DFT results

Mo₄RhCr₃Cu₆O₂₄ (C2/c) by r2SCAN => lowest optical vibration 95 cm⁻¹
MoWCuO₇ (P1̄) by r2SCAN => lowest optical vibration 44 cm⁻¹
Na₆Fe₃P₄O₁₆ (P1̄) by r2SCAN+U => lowest optical vibration 30 cm⁻¹
LaAg8In4 (I4/mcm) by r2SCAN => lowest optical vibration 38 cm⁻¹, highest vibration at Γ, without the longitudinal shift 190 cm⁻¹, frequency of La in step with its own copies 50 cm⁻¹
HfCu₂O₃ (Pmmn) by r2SCAN+U+rVV10 => lowest optical vibration -30 cm⁻¹, highest vibration at Γ, with the longitudinal shift 703 cm⁻¹
clinopyroxene MnCaSi₂O₆ by r2SCAN+U => lowest optical vibration 100 cm⁻¹
Be₄CuO₅ (P4̄m2) by r2SCAN+U => lowest optical vibration 23 cm⁻¹
TaVO5 (Pnma) by r2SCAN+U+rVV10 => lowest optical vibration -47 cm⁻¹, highest vibration at Γ, with the longitudinal shift 1079 cm⁻¹
V₄RhCr₃Ca₈O₂₄ (P1̄) by r2SCAN+U => lowest optical vibration 95 cm⁻¹
Sn₁₆AuBa₂ (Fd3̄m) by r2SCAN => lowest optical vibration 32 cm⁻¹, highest vibration at Γ, without the longitudinal shift 177 cm⁻¹, frequency of Ba in step with its own copies 45 cm⁻¹
ThSr₂Si₂O₈ (R3̄m) by r2SCAN+rVV10 => lowest optical vibration -91 cm⁻¹, highest vibration at Γ, with the longitudinal shift 1055 cm⁻¹
PbSnTe2 (R-3m) by r2SCAN+rVV10 => lowest optical vibration 16 cm⁻¹, highest vibration at Γ, with the longitudinal shift 126 cm⁻¹
BaAg8 (Cmcm) by r2SCAN => lowest optical vibration 28 cm⁻¹, highest vibration at Γ, without the longitudinal shift 192 cm⁻¹, frequency of Ba in step with its own copies 56 cm⁻¹
Bi₂Pb₃Te₆ (C2/m) by r2SCAN+rVV10 => lowest optical vibration 24 cm⁻¹, highest vibration at Γ, with the longitudinal shift 128 cm⁻¹
WO₃ (R3c) by r2SCAN => lowest optical vibration 56 cm⁻¹, width of negative permittivity between 770 and 1250 cm⁻¹ 189 cm⁻¹
monoclinic VO₂ (P2₁/c) by r2SCAN+U => lowest optical vibration 102 cm⁻¹
Ti₂Mg₆ScC (P3̄m1) by r2SCAN => lowest optical vibration 37 cm⁻¹, highest vibration at Γ, without the longitudinal shift 619 cm⁻¹, frequency of Sc in step with its own copies 109 cm⁻¹